Simulation summary

## Sn2Sb2Te4S [P-3m1]
r²SCANh results
magnetic moment: 0.0 μB per atom

## Hf5O2N5 [C2/m]
phonons alone in r²SCAN, at 300 K results
mean free path of electrons at 300 K in r2SCAN: 8.0 nm

## Ra2CoO3 [Immm]
r²SCAN+rVV10, with HSE06's ε∞ results
static dielectric constant: 45

## MgCd4Te5 [I-4]
r²SCAN+rVV10 results
shear modulus: 13 GPa
Young's modulus: 36 GPa

## Pd5InAs [P4/mmm]
PBEsol results
phonon-limited resistivity at 300 K: 11 μΩ cm

## ThSn2 [Cmcm]
r²SCAN+rVV10 results
density: 9.22 g/cm³
energy above competing phases: -47 meV/atom
cohesive energy: 5.05 eV/atom
states at Fermi level: 0.34 per eV per atom

## La2BiTe [R-3m]
r²SCAN+rVV10 results
density: 7.27 g/cm³
energy above competing phases: -1 meV/atom
cohesive energy: 4.97 eV/atom
states at Fermi level: 0.46 per eV per atom

## KNiGaF6 [P312]
r²SCAN+U results
bulk modulus: 43 GPa

## Zn2TaN3 [Cmc21]
HSE06 results
lattice thermal conductivity in its best direction at 300 K by the Boltzmann equation in HSE06: 24.10 W/(m K)
share of the lattice thermal conductivity in HSE06 at 300 K that is left in grains of 50 nm: 37 %

## Y4C5 [Pbam]
r²SCAN+rVV10 results
ratio of the second-greatest to the greatest of the three principal plasma energies: 0.88
share of sunlight that a flat surface absorbs: 59 %
transmittance of daylight through a film 10 nm thick: 52 %
plasmonic quality −ε1/ε2 at 633 nm: 0.00
reflectance at 633 nm: 32 %
contrast of the reflectance between polarisations at 633 nm: 5 points

## Hf4Al5 [I4/mmm]
r2SCAN results
volume: 18 Å³ per atom

## Y3PdAl3Ge2 [P-62m]
r2SCAN results
bulk modulus: 94 GPa